First-principles data

In3AlSc2N6 (Cm) / PBE (remark: doubtful: it includes the strain energy of another functional's geometry) / ΔH_mix relative to ScInN2 (R3m) and AlInN2 (R3m): 0.961 meV/atom